compound & space group & theory & remark & result \\
\hline
IrSn₂ & No. 225 & hybrid DFT (HSE06) & doubtful: it includes the strain energy of another functional's geometry & formation enthalpy -0.37 eV atom⁻¹ \\
Ruddlesden-Popper Rb₃Cd₂Cl₇ & - & vdW-DF2 & - & lowest zone-centre optic mode frequency (negative when imaginary) 26.39 cm-1 \\